DFT results

γ-Au<sub>5</sub>Zn<sub>8</sub> (I-43m, #217), element: Au; DFT (r2SCAN); quadrupole splitting of ¹⁹⁷Au: 1.78 mm/s